Crystal, Case, Functional, Remark, Mean phonon-defect scattering rate from the force-constant change alone (2 THz) [ns⁻¹], Mean phonon-defect scattering rate from the force-constant change alone (3 THz) [ns⁻¹], Mean phonon-defect scattering rate from the force-constant change alone (4 THz) [ns⁻¹], Mean phonon-defect scattering rate from the force-constant change alone (6 THz) [ns⁻¹], Mean phonon-defect scattering rate from the force-constant change alone (8 THz) [ns⁻¹], Mean phonon-defect scattering rate from the force-constant change alone (12 THz) [ns⁻¹]
3C-carborundum, "Na_C, 1×10²⁰ cm⁻³ defects in the +3 charge state, Na displaced from the lattice site on relaxation, without phonon–carrier scattering", HSE06 (partly with r2SCAN force constants) + T-matrix and Boltzmann transport, "the same calculation in r2SCAN missed its lab check on dopants that give free carriers; the defect's scattering is probably a little low; from a small supercell, whose images affect the defect strongly; rough, as an atom is too loosely held to be harmonic", 610, 37, 22, 77, 150, 150